Crystal; System; Functional; Remark; Result
amorphous oxide with a metal composition of In:Ga:Zn = 1:1:2; "O vacancy with one H 3.1 Å away (charge 0; as H on metal; the missing O was bonded to 2 Ga and 1 Zn; the metals nearest to the vacant site are In at 1.9 Å, Zn at 2.2 Å, Ga at 2.7 Å, In at 3.0 Å and Ga at 3.1 Å)"; HSE06 on r2SCAN geometries; "not checked against measurements; a learned potential made the glass; it may ionize in a larger cell; this form is never the stable one in HSE06"; "second-moment width √M2 of the full In, Ga and H ESR hyperfine envelope 449.7 mT; standard deviation of the full EPR spectrum due to In, Ga and H hyperfine splittings excluding the largest-contributing nucleus 7.1 mT; fractional spin participation ratio in a supercell of approximately 160 atoms 0.034"
amorphous oxide with a metal composition of In:Ga:Zn = 1:4:1; "O vacancy with one H 3.0 Å away (charge 0; as a hydroxyl; the missing O was bonded to 1 In and 2 Ga; the metals nearest to the vacant site are Ga at 1.4 Å, In at 1.7 Å, Ga at 1.7 Å, Ga at 3.3 Å and Ga at 3.4 Å)"; DFT (r2SCAN); "not checked against measurements; a learned potential made the glass; it may ionize in a larger cell"; "second-moment width √M2 of the full In, Ga and H ESR hyperfine envelope 398.3 mT; standard deviation of the full EPR spectrum due to In, Ga and H hyperfine splittings excluding the largest-contributing nucleus 77.0 mT; fractional spin participation ratio in a supercell of approximately 170 atoms 0.046"
amorphous oxide with a metal composition of In:Ga:Zn = 1:3:6; "O vacancy holding one H (charge 0; as H on metal; the missing O was bonded to 1 Ga and 3 Zn; nearest metals Zn at 1.6 Å, Ga at 1.8 Å, Zn at 2.2 Å, Zn at 2.7 Å and Zn at 3.5 Å)"; LAK on r2SCAN geometries; "not checked against measurements; a learned potential made the glass; this form is never the stable one in HSE06"; "second-moment width √M2 of the full In, Ga and H ESR hyperfine envelope 63.3 mT; standard deviation of the full EPR spectrum due to In, Ga and H hyperfine splittings excluding the largest-contributing nucleus 18.6 mT; fractional spin participation ratio in a supercell of approximately 150 atoms 0.047"